aqueous species Mn(C10H12N2O8)(H2O)²⁻, pentagonal bipyramidal, sextet, ligand bound by 2 amine N and 4 carboxyl O; ligand, in any protonation state: ethylenediaminetetraacetate by ωB97M-V/SMD//B3LYP-D4 with 12 explicit outer waters => net IAO charge on the outer-sphere waters -0.72 e
[Ce(C3H2O4)(OH)(H2O)4]⁺ dissolved in water, pentagonal bipyramidal, singlet, ligand bound by 2 carboxyl O; ligand, in any protonation state: malonate by ωB97M-V/SMD//B3LYP-D4 with 12 explicit outer waters => net IAO charge on the outer-sphere waters 0.45 e